Calculated properties

According to rev-vdW-DF2, a free-standing 2D crystal of boron nitride (BN) (bilayer, one layer rotated by 180°, N at the hollow site) (remark: doubtful) has an electron affinity of 1.93 eV. At the vdW-DF level, a free-standing 2D crystal of MoSeTe (bilayer, parallel stacking, Te over Se) (remark: doubtful) shows an electron affinity of 5.39 eV. According to DFT (LDA), a free-standing 2D crystal of Sb2Se2Te has an electron affinity of 4.86 eV. At the PBE+D3(BJ) level, a free-standing 2D crystal of Sc2SeTe2 (bilayer, parallel stacking, Te over Se) (remark: doubtful) shows an electron affinity of 4.89 eV. At the MS2 level, a free-standing 2D crystal of cadmium chloride (CdCl2) (parallel-stacked bilayer, Cl on top of Cl) shows an electron affinity of 3.94 eV. At the DFT-PBE level, a free-standing 2D crystal of ZrSeTe (2L, θ = 0°, Te-over-hollow registry) (remark: doubtful) shows an electron affinity of 5.06 eV. At the HSEsol level, a free-standing 2D crystal of GeScSbSe4 (bilayer, 180° twist, Se on top of Se) (remark: doubtful: the step to a band edge, which was taken from another method's bands, may not hold here) shows an electron affinity of 4.93 eV. According to HSE06@PBE, a free-standing 2D crystal of platinum diselenide (PtSe2) (parallel-stacked bilayer, Se on top of Se) has an electron affinity of 4.32 eV. According to DFT (LDA), a free-standing 2D crystal of tin disulfide (SnS2) (parallel-stacked bilayer with S directly above non-interfacial S) has an electron affinity of 5.57 eV. At the rVV10 level, a sheet of LuTlPI (two layers, turned 180°, Tl over Lu) (remark: doubtful) shows an electron affinity of 4.06 eV. According to DFT-r2SCAN, a free-standing 2D crystal of InScSTe2 (bilayer, one layer rotated by 180°, S over deeper-lying Te) (remark: doubtful) has an electron affinity of 4.72 eV. At the DFT-r2SCAN level, a free-standing 2D crystal of germanium selenide (GeSe) (parallel-stacked bilayer, Ge on top of Ge) (remark: doubtful) shows an electron affinity of 4.41 eV.